DFT results

| Compound | Space group | Functional | Result |
|---|---|---|---|
| SrPtWO6 | P312, trigonal | r2SCAN | high-frequency dielectric constant 4.79; phonon contribution to the static permittivity 8.89; RI 2.19; birefringence 0.568; below-gap reflectance 0.139; αe 17.0 Å³ per formula unit |
| CuCrV4O12 | C2, monoclinic | HSE06 | high-frequency dielectric constant 5.24; RI 2.29; birefringence 0.153; below-gap reflectance 0.154; αe 32.9 Å³ per formula unit |
| In2WO6 | P4_2/mnm, tetragonal | HSE06 | high-frequency dielectric constant 4.59; RI 2.14; birefringence 0.102; below-gap reflectance 0.132; αe 14.4 Å³ per formula unit |
| SrCuAs | P6_3/mmc, hexagonal | HSE06 | high-frequency dielectric constant 10.2; RI 3.19; birefringence 0.513; below-gap reflectance 0.274; αe 12.0 Å³ per formula unit |
| Sr3Sc(BO3)3 | R-3 | r2SCAN | high-frequency dielectric constant 3.15; phonon contribution to the static permittivity 7.98; RI 1.77; birefringence 0.035; below-gap reflectance 0.078; αe 19.4 Å³ per formula unit |
| Ho2Te4O11 | C2/c, monoclinic | r2SCAN | high-frequency dielectric constant 4.42; phonon contribution to the static permittivity 17.9; RI 2.10; birefringence 0.285; below-gap reflectance 0.126; αe 31.0 Å³ per formula unit |
| Y6TeO12 | R-3 | r2SCAN | high-frequency dielectric constant 3.86; phonon contribution to the static permittivity 10.2; RI 1.96; birefringence 0.028; below-gap reflectance 0.106; αe 30.1 Å³ per formula unit |
| CsSiB3O7 | Pna2_1, orthorhombic | r2SCAN | high-frequency dielectric constant 2.41; phonon contribution to the static permittivity 2.77; RI 1.55; birefringence 0.051; below-gap reflectance 0.047; αe 12.4 Å³ per formula unit |